Computed values

Crystal  Case  Functional  Remark  E_sub (C from CH4(g) − 2 H2(g), Rh to Rh(s)) [eV]
C replacing one Rh atom at a depth of 3.3 Å in Si-terminated RhSi(011) (MnP structure)  axes b < a < c, C relaxes off the site  BEEF-vdW on rescaled rev-vdW-DF2 geometries  the same calculation in rev-vdW-DF2 missed its lab check on pure metals; a whole plane shifted sideways, so it may depend on the slab's size  4.93